DFT results

| compound | case | functional | remark | result |
|---|---|---|---|---|
| CaTiO₃ perovskite (2 Bi_Ca + 1 Ca vacancy per 8 f.u.) | Pm-symmetry configuration, lowest in energy of those found, stress σ = 0 | DD-PBE0 on r²SCAN+rVV10 geometries | not checked against measurements | calculated band gap 3.25 eV |
| polar orthorhombic (Pca21) ZrO₂ with Ga on 6.25% of the cation sites and compensating vacancies on 1.56% of the O sites | film orientation (001), biaxial strain +3%, one Zr₃₀Ga₂O₆₃ SQS, switching path: uniform, via Pbcm, oxygen through the cation planes | HSE06 on r²SCAN+rVV10 geometries | the polar phase is strongly distorted | calculated band gap (at the transition state) 4.52 eV |
| Gd-doped layered hexagonal GaN (33.3% of cation sites, layers held flat) | wz (0001) in-plane lattice, ε_∥ = -3%, 1 SQS, Ga₃₂Gd₁₆N₄₈ | r²SCAN+rVV10 | the same calculation in HSE06 missed its lab check; 4f levels left out | calculated band gap (counting any defect levels) 1.26 eV |
| antiparallel bilayer of H-WTe2 on GaS in AbbA CbC stacking | bottom-up stacking notation, uppercase anions, strained into a commensurate 1×1 cell | optB86b-vdW | not checked against measurements | calculated band gap 1.00 eV |
| bilayer In₂S₃ in the α-In₂Se₃ structure with oppositely polarized layers (octahedral sides inward, AbBcA BaCcB stacking) | biaxial strain ε = -4%, site order: bottom to top, uppercase = anion | HSE06 on r²SCAN+rVV10 geometries | not checked against measurements; a layer's own planes slip at some shifts, so it may keep its form only by symmetry | calculated band gap 1.95 eV |
| polar orthorhombic (Pca21) ZrO2 with Ge on 6.25% of the cation sites and Ce on 6.25% of the cation sites | stress-free, one quasi-random Zr28Ge2Ce2O64 cell | DFT-PBEsol | not checked against measurements | calculated band gap (counting any defect levels) 2.09 eV |
| bilayer of GaSe-type In2SSe (S-In-In-Se from the bottom) on InSe in AbbA CbbC stacking | bottom-up stacking notation, uppercase anions, strained into a commensurate 1×1 cell | HSE06 on r²SCAN+rVV10 geometries | not checked against measurements | calculated band gap 1.89 eV |
| GaInS₂Se monolayer (α-In₂Se₃ type, S-Ga-Se-In-S bottom to top) | relaxed from a polar start, tetrahedral metal below and octahedral metal above | DFT (r2SCAN) | not checked against measurements; another form is lower than the polar one | calculated band gap 0.83 eV |